Calculations on In3PBi2 in P4/mmm with HSE06 yield a volume of 26.0 Å3/atom. With B3LYP, we obtain for Sr2SnS3 in C2/m (remark: doubtful: it includes the strain energy of another functional's geometry) an energy difference ΔE with respect to the Immm ordered configuration of 5.722 meV/atom. With MACE-MPA-0 (machine-learned potential), we obtain for ordered Cd0.25Zn0.75Se0.75Te0.25 in R3m an elastic stiffness coefficient c44 of 17.40 GPa, a Poisson's ratio (Voigt–Reuss–Hill average) of 0.319, a vL (polycrystal) of 3.787 km s⁻¹, a polycrystalline transverse sound velocity of 1.953 km s⁻¹ and an elastic-constant Debye temperature TD of 217.7 K. With BEEF-vdW, we obtain for GeSn8C in R3m (under an applied pressure of 1.5 GPa) a mean density of states in a window of roughly ±0.2 eV centred on EF of 0.220 states/eV per atom. With rVV10, we obtain for C4H20B4Cl2N2O6 in P-1 ([010] axis strained uniaxially by +1.6%) a volume of 9.4 Å3/atom. Calculations on Mg3Y2Lu2Co2 in C2/m (C2/m order with 42% unlike pairs) with HSE06 (remark: doubtful: it includes the strain energy of another functional's geometry) yield an energy difference ΔE with respect to the P2/m ordered configuration of -4.087 meV/atom. With HSE06, we obtain for Lu2ScAlO6 in C2/m ([010] axis strained uniaxially by +3%) a computed smallest direct gap of 5.494 eV and a directionally averaged hole effective mass (harmonic mean) of 1.279 m_0. Calculations on Ga2Sn4BiAs in Aem2 with OFR2 yield a mean density of states in a window of roughly ±0.4 eV centred on EF of 0.149 states/eV per atom. Calculations on CoRhAs2 in Pmc21 with r2SCAN yield a volume of 14.4 Å3/atom. With WC, we obtain for cadmium orthogermanate in I4/mmm (fixed Pb2GeO4 cell) a mean density of states in a window of roughly ±0.2 eV centred on EF of 0.106 states/eV per atom. Calculations on Cs3Rb2AuBiSb in R3m with HSE06 yield a me* of 0.18 m_0. With r2SCAN, we obtain for Ta3B2 in P4/mbm ([100] axis strained uniaxially by +0.5%) a computed E_gap of 0.00 eV. Calculations on In2B3N3P2 in I-4m2 with r2SCAN yield a mean density of states in a window of roughly ±0.2 eV centred on EF of 0.284 states/eV per atom. Calculations on lithium thioantimonate(III) in R-3 with WC yield a computed smallest direct gap of 2.207 eV. Calculations on Y3PdZn2 in P4/mmm ([001] axis strained uniaxially by -2.4%) with PBEsol+DMFT yield a largest screened d-shell local moment in the paramagnetic phase of 0.000 μ_B, a largest instantaneous d-shell moment m_inst of 0.743 μ_B and a quasiparticle mass renormalization of 1.001. Calculations on Sc3GaAl2N6 in Cm ([001] axis strained uniaxially by -1.6%) with SCAN yield a volume of 12.0 Å3/atom. Calculations on W3Pd2 in I4/mmm ((110) biaxial strain, ε = +2%) with PBEsol yield a volume of 15.2 Å3/atom. With PBEsol, we obtain for K4LiCuAsBi in Cm (remark: doubtful) a directionally averaged hole effective mass (harmonic mean) of 1.591 m_0. With CHGNet 0.3.0 (machine-learned potential), we obtain for trisodium nitride in Pm-3m a vL (polycrystal) of 5.623 km s⁻¹, a polycrystalline transverse sound velocity of 2.230 km s⁻¹ and an elastic-constant Debye temperature TD of 253.8 K. Calculations on ordered InSnSb0.25As0.75 in P-43m with r2SCAN yield a formation energy from the elements of 0.23 eV atom⁻¹. Calculations on Co2PtMn in Pmmm with PBEsol (remark: not the ground state) yield a lowest ω_opt(Γ) (< 0 if imaginary) of 131.8 cm⁻¹. With EAM (force field), we obtain for Ni3Ag in Pm-3m a volume of 12.8 Å3/atom. With PBEsol, we obtain for Li3NbS2Se2 in Cmm2 ((100) biaxial strain, ε = -0.8%) a volume of 28.1 Å3/atom. With r2SCAN, we obtain for Ba3Ti2O3S4 in P63 a directionally averaged hole effective mass (harmonic mean) of 4.107 m_0.